Computed values

formula; space group; system; method; WF [eV]
(21-30) Tb5NiPb3 surface; P63/mcm, #193; without spin polarization; r2SCAN; 3.91